According to r²SCAN+rVV10, the (0001) surface of NaLi11Cu6Sn6 [P3m1] has a γ_surf of 0.53 J/m². At the r²SCAN level, the (001) surface of Sr2MgPt2 [Immm] shows a γ_surf of 0.66 J/m².